Crystal; Space group; System; Theory; Remark; Result
Pb12Bi2Se15; I4/m; -; r2SCAN+rVV10; -; average volume per atom 29.5 Å³ per atom
Ba9Zr8SnO27; P-31m; -; HSE06; -; calculated Eg 4.90 eV
Tl2SiTe3; P21/c; temperature: 600, bands: hse06, carriers: electrons, doping: 19; AMSET without the carriers' screening of phonons (r2SCAN's bands fitted to HSE06's, with spin-orbit coupling); -; "μe (AMSET, 600 K) 14 cm2/V·s; μe (AMSET, 600 K, second-best axis) 13 cm2/V·s; Fröhlich scattering fraction for electrons in the impurity-free crystal at 600 K 95 %; polar optical phonon scattering rate of electrons in the pure crystal at 600 K 185.7 per ps; AMSET carrier mobility at an n-type doping level of 10¹⁹ cm⁻³ and T = 600 K 13 cm2/V·s; n-type electrical conductivity from AMSET at a carrier density of 10¹⁹ cm⁻³ and T = 600 K 21 S/cm"
Mo10Re3Al; P4/mmm; -; r2SCAN; -; "modulus of rigidity (G) 130 GPa; modulus of elasticity 337 GPa"
TiTe5; Cmcm; -; rev-vdW-DF2; -; enthalpy of formation -0.35 eV per atom
Li4Ag2PoTe2; P-3m1; -; Meep, on r2SCAN+D4 with the gap of HSE06; -; "ER of the wire-grid polarizer (WGP) at 248 nm 55.5 dB; TM transmittance of the wire-grid polarizer at 248 nm 40 %"
Y2NF3; P-4m2; -; r2SCAN; -; incompressibility 126 GPa
Cs3TaSb8; C2; -; r2SCAN+rVV10; -; calculated Eg 1.47 eV
Y2GaSn5; P4/mmm; element: Y; a learned potential, harmonic, on a structure that the potential relaxed and DFT didn't; -; "MLIP-predicted lowest ω_opt(Γ) (< 0 if imaginary) 51 cm-1; ω_max(Γ) (MLIP, no LO-TO splitting) 168 cm-1; lowest phonon frequency at cell-doubling wavevectors from a machine-learning potential (negative if imaginary) 32 cm-1; frequency of the most unstable phonon mode with a machine-learned interatomic potential (negative, or 0 if all modes are stable) 0 cm-1; maximum phonon frequency (machine-learning potential) 174 cm-1; MLIP-predicted mean phonon wavenumber 97 cm-1"
FeSn2SbO8; Immm; -; HSE06; without scattering by spins; "lattice thermal conductivity κa at 300 K (Boltzmann transport, HSE06 hybrid functional) 26.66 W/(m K); BTE-calculated LTC along the b axis at 300 K using HSE06 25.96 W/(m K); HSE06 lattice thermal conductivity κ_lat in the c direction at 300 K from the phonon Boltzmann equation 31.79 W/(m K); average isotopically pure lattice thermal conductivity at 300 K (BTE, HSE06) 28.84 W/(m K); lattice thermal conductivity (LTC) along the highest-LTC direction, HSE06-BTE, 300 K 31.79 W/(m K)"
GaAlO3; Pna21; -; r2SCAN; -; average volume per atom 9.6 Å³ per atom
Pt2Au4Zn; I4/mmm; -; r2SCAN; -; average volume per atom 16.2 Å³ per atom